Relaxed structures from a DFT study of an Al vacancy near the interface of Al2O3 on Al0.25Ga0.75N(0001)

They can include metastable forms and reference structures, such as a clean host or a free molecule. Learned potentials proposed many of the starting structures, and made any amorphous part.

A periodic cell (Al141Ga112H8N150O158, charge +2, net moment 1 μB), relaxed in HSE06:
569
Lattice="11.037 11.47 0 -11.92 11.47 0 -0.3357 -0.4538 23.5157" pbc="T T T"
N 3.057 12.348 0.027
N -8.427 12.358 0.022
N -6.334 14.646 0.04
N 5.139 14.646 0.039
N 2.535 3.998 0.139
N -0.522 4.797 0.136
N -3.629 5.497 0.077
N 0.813 10.09 0.076
N -3.189 13.861 0.144
N 2.087 15.463 0.109
N -0.96 16.256 0.115
N -4.068 16.952 0.064
N 0.363 21.566 0.06
N 0.358 1.685 0.213
N 4.718 6.282 0.218
N -4.553 8.602 0.193
N 6.928 8.58 0.2
N -0.078 13.148 0.201
N 8.286 13.865 0.167
N 4.278 17.763 0.187
N 1.741 7.08 0.306
N -1.431 7.853 0.336
N -7.528 9.336 0.251
N 3.955 9.319 0.284
N -2.354 10.934 0.303
N 9.121 10.914 0.339
N -5.383 11.635 0.322
N 6.099 11.624 0.332
N 1.298 18.552 0.27
N -1.868 19.303 0.306
Al -6.745 12.927 0.73
Al 4.739 12.926 0.734
Ga -9.737 13.646 0.734
Ga 1.745 13.649 0.725
Ga -4.566 15.182 0.687
Ga 6.911 15.188 0.692
Ga -1.001 3.007 0.765
Ga 1.226 5.253 0.823
Ga -1.903 6.008 0.819
Ga -4.94 6.771 0.777
Ga -8.912 10.624 0.758
Ga 2.573 10.62 0.778
Ga -0.52 11.339 0.808
Ga -1.438 14.47 0.751
Ga -7.593 15.926 0.776
Ga 3.879 15.94 0.752
Ga 0.789 16.726 0.798
Ga -2.342 17.466 0.799
Ga -5.371 18.219 0.786
Al 3.051 19.046 0.833
Ga -0.081 19.824 0.841
Ga -0.958 22.811 0.813
Al 3.492 7.564 0.871
Ga 0.359 8.352 0.868
Ga -2.808 9.106 0.896
Ga 8.681 9.082 0.894
Al -5.814 9.839 0.865
Al 5.674 9.827 0.88
Al -3.635 12.184 0.876
Al 7.848 12.184 0.887
N -0.969 2.975 2.718
N 4.31 4.489 2.738
N -4.96 6.803 2.734
N 6.518 6.794 2.741
N -8.933 10.672 2.719
N 2.545 10.666 2.742
N -6.755 12.865 2.677
N 4.724 12.866 2.674
N -9.773 13.642 2.711
N 1.705 13.639 2.699
N -1.412 14.438 2.703
N -4.528 15.194 2.688
N 6.951 15.199 2.688
N 3.868 15.964 2.713
N 0.793 16.775 2.749
N 2.954 19.034 2.722
N 1.233 5.305 2.778
N -1.872 6.021 2.775
N 3.393 7.562 2.764
N 0.386 8.31 2.811
N -2.758 9.097 2.817
N 8.724 9.089 2.812
N -5.824 9.893 2.75
N 5.654 9.888 2.769
N -0.538 11.37 2.754
N 10.944 11.375 2.756
N -3.683 12.151 2.757
N 7.798 12.154 2.764
N -2.314 17.485 2.755
N -0.053 19.782 2.783
Ga -7.618 9.368 3.34
Al -5.425 11.653 3.336
Al 6.059 11.661 3.333
Al -8.485 12.401 3.337
Al 2.995 12.407 3.337
Ga -3.192 13.943 3.348
Ga -6.287 14.661 3.32
Ga 5.189 14.67 3.312
Ga 2.103 15.451 3.332
Ga 4.305 17.757 3.341
Ga 0.358 1.7 3.358
Ga 2.542 3.975 3.352
Ga -0.539 4.75 3.389
Ga -3.657 5.506 3.357
Ga 4.751 6.278 3.356
Al 1.669 7.046 3.388
Ga -1.421 7.813 3.392
Ga -4.532 8.582 3.404
Ga 6.958 8.573 3.398
Ga 3.861 9.37 3.367
Ga 0.796 10.119 3.405
Ga -2.324 10.892 3.396
Ga 9.16 10.89 3.39
Ga -0.083 13.169 3.35
Ga 8.286 13.949 3.354
Ga -0.975 16.219 3.366
Ga -4.09 16.97 3.352
Al 1.236 18.52 3.359
Ga -1.851 19.276 3.374
Ga 0.364 21.588 3.393
N -5.411 11.649 5.242
N 6.078 11.663 5.232
N 0.302 1.729 5.319
N -2.706 2.483 5.315
N 2.531 3.983 5.31
N -3.679 5.547 5.312
N -6.693 6.319 5.3
N 4.784 6.316 5.322
N 1.642 7.043 5.298
N -7.649 9.393 5.292
N 3.826 9.398 5.35
N -10.661 10.133 5.34
N 9.164 10.845 5.346
N -8.528 12.371 5.257
N 2.95 12.374 5.254
N -0.145 13.192 5.312
N -3.153 13.946 5.31
N -6.289 14.686 5.283
N 5.192 14.687 5.269
N 2.091 15.454 5.282
N -1.006 16.182 5.325
N -4.121 17.019 5.31
N 1.213 18.514 5.256
N -1.891 19.313 5.326
N -0.566 4.713 5.354
N -1.455 7.845 5.354
N -4.499 8.566 5.361
N 6.988 8.561 5.353
N 0.801 10.132 5.36
N -2.322 10.843 5.355
Ga 2.085 2.192 5.945
Al -0.989 2.961 5.947
Ga -4.08 3.736 5.913
Ga 4.308 4.503 5.889
Ga -1.894 6.029 5.926
Al -4.961 6.809 5.905
Al 6.523 6.811 5.906
Ga -8.061 7.587 5.897
Ga 3.411 7.568 5.895
Al -2.761 9.092 5.941
Al 8.736 9.091 5.922
Ga -5.862 9.867 5.912
Ga 5.658 9.887 5.876
Al -8.936 10.633 5.922
Al 2.514 10.661 5.924
Ga -3.653 12.153 5.924
Ga 7.84 12.161 5.922
Ga -6.758 12.897 5.893
Ga 4.724 12.907 5.894
Ga 1.643 13.676 5.933
Al -1.432 14.438 5.927
Ga -4.516 15.208 5.904
Ga 3.869 15.98 5.875
Ga 0.77 16.735 5.925
Ga -2.323 17.503 5.905
Ga -0.099 19.804 5.924
Ga -0.096 -0.077 5.957
Ga 1.204 5.252 5.954
Ga 0.326 8.339 5.957
Ga -0.556 11.399 5.964
N 4.253 4.506 7.84
N -4.958 6.811 7.796
N 6.51 6.824 7.806
N -8.064 7.631 7.845
N -2.742 9.11 7.848
N 8.746 9.109 7.823
N 5.605 9.898 7.836
N -8.922 10.612 7.827
N -6.78 12.917 7.848
N 4.708 12.91 7.835
N -1.449 14.393 7.837
N 3.818 15.967 7.812
N -2.321 17.497 7.849
N -0.066 -0.04 7.918
N 2.043 2.237 7.928
N -0.998 2.912 7.863
N -4.06 3.702 7.866
N 1.23 5.238 7.946
N -1.884 6.018 7.874
N 3.408 7.625 7.883
N 0.325 8.336 7.939
N -5.913 9.874 7.868
N 2.513 10.619 7.856
N -0.533 11.428 7.943
N -3.662 12.179 7.893
N 7.835 12.186 7.888
N 1.59 13.713 7.896
N -4.502 15.183 7.86
N 0.787 16.719 7.896
N -0.105 19.801 7.873
Al 3.862 9.402 8.21
Ga -6.747 6.306 8.388
Ga 4.743 6.302 8.401
Ga -4.54 8.617 8.44
Ga 6.966 8.632 8.426
Al -3.192 13.93 8.438
Ga -6.306 14.7 8.417
Ga 5.164 14.7 8.438
Al 2.109 15.462 8.442
Ga -4.089 17.003 8.448
Al 0.315 1.698 8.54
Al -2.751 2.464 8.463
Al 2.554 3.974 8.476
Ga -0.605 4.719 8.5
Ga -3.668 5.515 8.471
Ga 1.648 7.058 8.503
Ga -1.46 7.792 8.521
Al -7.644 9.37 8.478
Ga -10.68 10.103 8.53
Ga -2.321 10.896 8.519
Ga 9.189 10.899 8.489
Ga -5.451 11.658 8.499
Ga 6.052 11.693 8.502
Ga -8.543 12.393 8.507
Al -0.134 13.188 8.497
Ga -1.024 16.208 8.476
Ga 1.228 18.54 8.491
Ga -1.864 19.272 8.489
Ga 0.756 10.123 8.559
Ga 2.942 12.428 8.564
N 4.037 9.542 10.235
N -6.744 6.292 10.295
N 4.746 6.276 10.34
N -3.172 13.953 10.322
N 2.168 15.516 10.334
N -2.727 2.494 10.354
N 2.63 3.997 10.397
N -3.707 5.521 10.425
N -4.556 8.695 10.38
N 6.956 8.706 10.377
N -7.654 9.396 10.383
N 9.21 10.897 10.44
N 2.925 12.488 10.448
N -0.182 13.19 10.44
N -6.325 14.724 10.354
N 5.146 14.744 10.369
N -4.133 17.025 10.4
N -1.859 19.236 10.441
N 0.283 1.699 10.497
N -0.654 4.693 10.482
N 1.6 7.022 10.513
N -1.484 7.732 10.481
N -10.643 10.062 10.498
N -2.334 10.905 10.499
N -5.508 11.665 10.471
N 6.031 11.724 10.484
N -8.578 12.368 10.483
N -1.068 16.194 10.45
N 1.229 18.531 10.459
O 0.436 10.007 10.552
Ga 1.157 5.147 10.893
Ga -5.028 6.849 10.927
Ga -4.531 15.202 10.884
Al 3.91 16.043 10.939
Ga 0.774 16.713 10.856
Ga -4.131 3.711 10.963
Al 4.385 4.511 10.969
Ga 6.502 6.874 10.962
Ga -8.01 7.565 11.026
Ga -2.768 9.107 11.028
Ga 8.79 9.114 10.993
N 3.103 9.474 10.951
Al -5.918 9.882 10.99
Ga -3.714 12.191 11.041
Ga -6.83 12.98 11.031
Ga 4.606 13.012 11.043
Ga 1.639 13.74 10.952
Al -1.493 14.443 11
Ga 2.063 2.229 11.074
Al -1.051 2.929 11.053
Al 5.823 10.001 11.082
Al -8.941 10.601 11.117
Ga 7.864 12.199 11.054
Ga -0.104 19.744 11.14
Ga -2.006 5.981 11.184
Ga 3.348 7.214 11.16
Ga 0.224 8.215 11.195
Ga -11.984 11.301 11.178
Ga -0.62 11.458 11.182
Ga -2.393 17.494 11.158
H -3.673 12.238 12.577
H 7.901 12.165 12.599
O 4.309 16.203 12.649
O 1.124 5.005 12.729
O -4.951 7.309 12.691
O 6.589 7.348 12.722
O -6.175 9.826 12.729
O -4.592 14.856 12.716
O -7.156 16.239 12.71
O 0.71 16.528 12.686
O -7.669 7.327 12.823
O 5.321 9.88 12.753
O -7.219 13.549 12.843
O 1.35 13.914 12.85
O -1.528 14.459 12.826
O 6.827 14.8 12.798
O -2.864 20.447 12.822
O -1.11 2.973 12.881
O 3.843 7.387 12.87
O -2.391 8.897 12.869
O -8.89 10.808 12.92
O 1.857 2.464 12.988
O -2.507 6.104 13.045
O 4.21 13.474 12.981
O -2.932 17.589 12.988
O -0.214 19.386 13.046
O -0.69 22.222 12.982
O 0.223 7.9 13.126
O 2.639 11.239 13.44
O -0.488 11.389 13.409
Al -3.432 7.595 13.514
Al -6.215 14.872 13.592
Al 0.091 15.086 13.568
Al -3.752 19.118 13.559
Al 0.473 3.558 13.689
Al -6.27 8.179 13.694
Al 2.622 13.078 13.716
Al -3.173 14.329 13.695
Al 5.133 14.899 13.694
Al -2.768 2.829 13.753
Al 0.817 6.341 13.84
Al 5.328 8.195 13.751
Al -7.314 10.673 13.814
Al 0.418 17.89 13.783
Al 3.996 5.885 13.908
Al 4.261 10.684 13.918
Al 3.555 17.266 13.946
Al -1.336 20.696 13.937
Al -8.618 13.691 14
Al -1.041 8.905 14.178
Al -10.349 11.198 14.191
Al 1.072 11.09 14.299
O -0.401 5.311 14.608
O -3.273 12.73 14.558
O 8.186 12.73 14.641
O -0.816 16.891 14.579
O 2.389 6.132 14.687
O -4.496 8.481 14.744
O 1.923 17.65 14.712
Al -2.186 5.663 14.838
O 6.956 8.522 14.764
Al -1.769 11.807 14.812
O -6.45 11.884 14.765
O -7.791 15.146 14.822
Al -2.596 17.175 14.784
O -6.385 6.784 14.932
O -7.262 9.28 14.875
O 4.288 9.258 14.913
O 3.869 15.601 14.894
O 0.401 0.839 15.027
O 5.118 6.713 14.951
O 4.873 11.937 15.017
O -8.886 12.246 15.025
O -5.247 14.368 15.047
O -2.885 15.409 15
O -2.368 19.076 14.993
O -2.501 3.913 15.072
O -1.818 7.533 15.079
O -2.051 10.118 15.136
O 9.469 10.204 15.11
O 0.301 21.165 15.126
O 0.622 9.645 15.181
O 1.62 12.535 15.229
O 6.159 14.344 15.165
Al 9.703 11.928 15.254
O 0.44 14.884 15.277
O 0.86 3.365 15.415
Al -4.928 12.528 15.37
Al 6.568 12.574 15.493
O -4.393 17.279 15.528
O -3.959 5.823 15.55
Al 8.027 9.495 15.834
Al -3.53 9.486 15.852
Al -4.996 7.195 16.018
Al 6.541 7.195 16.045
Al -3.996 4.11 16.234
O -1.126 12.691 16.211
Al -4.385 15.554 16.163
O -4.352 10.931 16.272
Al -7.433 12.224 16.338
Al -0.537 16.206 16.263
Al -0.119 4.735 16.357
O 7.215 10.956 16.373
Al 0.514 13.475 16.443
Al 0.56 1.926 16.547
Al 2.353 6.344 16.453
Al 1.876 17.832 16.467
Al -7.46 9.017 16.571
Al 4.052 9.016 16.62
Al -7.538 15.356 16.594
Al 3.971 15.487 16.626
O 2.514 8.109 16.709
Al 4.253 12.284 16.681
O -1.166 1.289 16.773
O -8.992 8.113 16.751
Al 0.972 9.061 16.837
O -2.183 17.113 16.798
Al 0.541 20.613 16.772
O -1.741 5.651 16.858
O 0.72 6.173 16.854
O 0.273 17.573 16.942
Al -2.268 18.902 16.944
Al -1.846 7.43 17.002
O -3.501 8.141 17.003
O -5.76 12.797 16.992
O -3.938 19.609 16.991
O -8.081 13.761 17.111
O 3.437 13.813 17.104
O -6.176 7.937 17.237
O 5.319 7.913 17.244
O 5.848 12.811 17.189
O -5.944 15.86 17.238
O 3.285 5.124 17.305
O -0.682 8.751 17.34
O -7.517 10.666 17.291
O 5.538 15.943 17.336
O -1.117 20.245 17.28
O 3.987 10.657 17.362
O -0.52 14.808 17.437
O 2.835 16.65 17.371
O -0.188 3.404 17.57
Al -2.062 13.705 17.609
O -3.306 15.009 17.56
O -2.977 3.666 17.706
Al -4.726 11.714 17.818
Al -1.835 2.368 17.977
Al 6.847 11.654 17.973
O -10.39 12.788 17.976
O 1.199 12.824 18.044
O -3.18 12.382 18.211
O -9.911 9.817 18.36
O 1.592 9.785 18.372
Al -2.798 16.554 18.502
Al -2.391 5.197 18.6
O 8.118 12.536 18.674
Al -8.645 13.704 18.791
Al 2.849 13.728 18.843
O -2.164 18.573 18.836
O -1.742 7.093 18.896
Al -6.409 7.593 18.965
Al 5.084 7.553 18.969
Al -1.176 9.201 19.019
Al -1.619 20.66 18.966
O 5.954 10.643 19.111
O -5.526 10.749 19.065
Al -10.382 11.39 19.102
Al 1.131 11.378 19.112
Al -6.01 15.985 19.061
O 2.119 3.584 19.214
O 8.697 9.994 19.189
Al -7.366 10.593 19.209
O -0.587 10.912 19.154
O 1.679 15.077 19.221
Al 5.466 16.031 19.156
O -1.055 22.377 19.193
Al 2.95 5.202 19.268
O 4.671 5.892 19.31
O 3.761 8.712 19.268
O -7.724 8.758 19.261
O -2.765 9.998 19.258
Al 4.143 10.541 19.302
O -1.321 13.474 19.287
Al -0.144 14.8 19.281
Al 2.488 16.713 19.27
Al 0.301 3.361 19.357
O -6.818 5.938 19.384
O 1.703 6.55 19.358
O -1.226 16.272 19.408
O 1.263 18.05 19.373
O -0.879 2.051 19.503
O -0.814 4.83 19.518
Al -2.045 11.845 19.482
O -8.508 12.005 19.459
O 3.043 11.99 19.476
O -7.133 14.651 19.524
O -4.34 16.495 19.528
Al 1.509 19.852 19.524
O -3.914 5.114 19.627
Al 1.966 8.349 19.558
Al 9.455 11.855 19.608
O 4.353 14.658 19.554
Al -0.609 18.017 19.643
Al -0.171 6.557 19.72
Al 7.156 9.532 19.742
Al -4.36 9.621 19.735
O -4.979 8.035 19.815
O 6.513 7.958 19.828
O 0.145 8.412 19.974
O -0.312 19.889 19.953
O -10.324 11.134 21.018
O 1.18 11.109 21.01
O 0.565 3.532 21.236
O 3.061 5.026 21.186
O -7.474 10.548 21.186
O 4.005 10.504 21.222
O -2.645 12.016 21.199
O -5.192 13.481 21.19
O 6.279 13.456 21.235
O 0.089 14.934 21.19
O 2.593 16.5 21.189
O -9.419 8.608 21.342
O 8.862 11.98 21.313
O 2.067 8.575 21.368
O -8.503 13.671 21.441
O 2.96 13.658 21.429
Al -6.691 14.315 21.415
Al 4.79 14.309 21.444
O -6.107 16.143 21.402
O 5.363 16.139 21.41
O -1.112 17.709 21.41
O -2.53 3.753 21.5
Al -3.87 5.046 21.548
O -0.661 6.282 21.476
O 7.263 9.632 21.505
O -4.244 9.694 21.503
O -2.96 15.215 21.463
Al -4.306 16.488 21.497
O -3.458 6.854 21.624
O 4.829 7.542 21.611
O -6.65 7.573 21.604
O -1.439 9.205 21.618
Al 0.494 9.512 21.647
Al -8.73 11.848 21.556
Al 2.762 11.837 21.572
O -3.892 18.279 21.597
O -1.889 20.65 21.619
Al 0.04 20.992 21.622
Al -0.876 4.456 21.737
Al 1.786 15.009 21.738
Al -1.309 15.904 21.722
Al 2.252 3.547 21.775
Al -4.85 8.006 21.765
Al 6.637 7.958 21.779
Al -3.586 13.507 21.769
Al 7.894 13.497 21.789
Al 4.03 17.288 21.826
Al 4.484 5.795 21.867
Al -7.799 8.938 21.9
Al 3.683 8.899 21.943
Al -1.846 7.465 22.026
Al -2.721 10.416 21.992
Al 8.759 10.374 22.041
Al -2.275 18.901 21.989
H 0.016 1.211 22.71
H -0.416 12.679 22.697
H 1.378 6.649 22.803
H 5.792 11.146 22.824
H -5.694 11.156 22.814
H 0.935 18.119 22.767
